Computed values

When monoclinic Ag<sub>2</sub>HgSSnTe<sub>3</sub> (space group Cm) (P = 2 GPa) is calculated with CAM-B3LYP+SOC, the calculated lowest direct bandgap is 2.608 eV.

We ran GW (G₀W₀@r2SCAN) on CaAl2As2 (space group R-3m) (on the lattice of CaIn2As2) and found that its calculated lowest direct bandgap is 0.888 eV.

We ran HSE06 on orthorhombic KO<sub>2</sub>Rb (space group Imm2) and found that its calculated lowest direct bandgap is 3.626 eV.

We ran HSE06 on W2SO5 (space group P4mm) and found that its calculated lowest direct bandgap is 1.830 eV.

We ran HSE06 on Al2BP3 (space group P3m1) and found that its calculated lowest direct bandgap is 2.123 eV.

We ran LDA on monoclinic CdO<sub>5</sub>SiSn (space group C2/c) and found that its calculated lowest direct bandgap is 2.439 eV.

We ran HSE06 on orthorhombic In<sub>5</sub>Sb<sub>3</sub>Te<sub>3</sub> (space group Pmm2) and found that its calculated lowest direct bandgap is 0.643 eV.

When CdI2-type HfS<sub>2</sub> (uniaxial ε_[11-20] = +1.5%, ε<sub>⊥</sub> = 0) is calculated with r2SCANh, the calculated lowest direct bandgap is 2.768 eV.